First-principles data

Compound & Symmetry & Functional & Result \\
\hline
triclinic phosphorus pentasulfide & P$\bar{1}$ & r2SCAN+rVV10 shifted to the HSE06 gap & 589 nm index of refraction with vibration direction approximately normal to (100) 2.43; principal refractive index at 589 nm (axis inclined 32° to c) 2.44; principal refractive index at 589 nm (34° from b) 2.46 \\
orthorhombic magnesium iridium phosphide Mg$_{2}$IrP & Amm2 & r2SCAN & intensity reflection coefficient at 450 nm 50 %; intensity reflection coefficient at 550 nm 48 %; intensity reflection coefficient at 633 nm 54 %; intensity reflection coefficient at 650 nm 56 % \\